Calculated properties

Within DFT-HSE06, Np2SnCl8 [C2/m] is found to have a calculated smallest direct gap of 3.13 eV.

CuInI$_{2}$Br$_{2}$ [No. 1] was studied in DFT-HSE06, where its calculated smallest direct gap equals 2.48 eV, its calculated band gap with SOC equals 2.34 eV and its calculated spin-orbit-corrected direct band-gap energy equals 2.34 eV.

Rb$_{2}$SrMgH$_{6}$ [No. 225] was studied in DFT-r2SCAN, where its calculated smallest direct gap equals 3.72 eV.

Within r²SCAN+rVV10, Li$_{2}$PbSnCl$_{6}$ [No. 146] is found to have a calculated smallest direct gap of 3.94 eV and a calculated band gap with SOC of 3.24 eV.

Within DFT-HSE06, NiV$_{3}$O$_{8}$ [No. 1] is found to have a calculated smallest direct gap of 2.33 eV.

TlWBr$_{6}$ [No. 15] was studied in DFT-HSE06, where its calculated smallest direct gap equals 1.19 eV.

cesium ozonide [No. 14] was studied in DFT-HSE06, where its calculated smallest direct gap equals 3.36 eV.

Within DFT-HSE06, CdTcO$_{4}$Cl [No. 12] is found to have a calculated smallest direct gap of 3.54 eV and a calculated band gap with SOC of 3.52 eV.